the junction formed from 22 nm of Si containing 6×10²⁰ As atoms/cm³ over 3×10¹⁸ B atoms/cm³ by a drive-in of 0.04 s at 1250 °C with the interstitial density multiplied by 0.5 was studied in our DFT code (PBEsol), where its distance the dopant is driven in equals 6.22 nm, its sheet rho equals 252 Ω/sq, its dopant profile abruptness at the junction equals 0.858 nm/decade and its surface concentration of electrically active dopant equals 20.5 10¹⁹ cm⁻³. 45 nm of Si with 4×10²⁰ cm⁻³ P on 1×10¹⁸ cm⁻³ In, after 0.001 s at 1250 °C was studied in VASP (LDA), where its distance the dopant is driven in equals 4.88 nm, its sheet rho equals 110 Ω/sq, its dopant profile abruptness at the junction equals 0.723 nm/decade and its surface concentration of electrically active dopant equals 35.4 10¹⁹ cm⁻³.